Computed values

Task: estimate the r²SCAN result for ordered SrHf0.5Zr0.5O3 (#38).
Answer: volume 14.1 Å³ per atom

Q: What does GGA-PBEsol give for FePO3 (#160)?
A: The lattice constant a is 5.434 Å, the lattice constant c is 7.355 Å, the density is 3.571 g/cm³, the mean distance to the nearest neighbour is 1.706 Å, the shortest distance from Fe to its first shell of neighbours is 1.900 Å and the longest distance from Fe to its first shell of neighbours is 1.900 Å.

Q: What does GGA-PBE give for ordered NaTa0.5Nb0.5O3 (#8)?
A: The volume is 12.7 Å³ per atom.

Q: What does vdW-DF-cx give for Pb2TiRuO6 (#25)?
A: The largest spin moment on one atom is 0.430 μB.

Q: What does GGA-PBE give for WMo5 (#10)?
A: The density of states within about 0.2 eV of the Fermi level is 0.585 states/eV per atom.

Q: What does GGA-PBEsol give for Al8O8TeSe3 (#12) (P = 7.5 GPa)?
A: The volume is 14.5 Å³ per atom.

Task: estimate the HSE06@PBE result for LiCa4GaAs4 (#8).
Answer: calculated band gap 0.80 eV

Task: estimate the CHGNet 0.3.0 (machine-learned potential) result for GaB2P3 (#36).
Answer: volume 14.4 Å³ per atom

Task: estimate the GGA-PBE result for ordered Sc0.5Ga0.5N (#166) (remark: doubtful).
Answer: mean electronic relative permittivity 10.06 and long-wavelength refractive index (mean over directions) 3.172

Q: What does GGA-PBEsol give for CdMnTe2 (#8)?
A: The net magnetic moment is 0.00 μB per atom.

Task: estimate the rev-vdW-DF2 result for ordered PbS0.375Se0.625 (#6) (ε_biax = +0.8% in the (001) plane).
Answer: longest distance from Pb to its first shell of neighbours 3.199 Å and strain normal to the (001) plane -0.129 %

Task: estimate the r²SCAN result for CsPbBr2I (#38).
Answer: hole mass (harmonic mean over directions) 0.169 m_e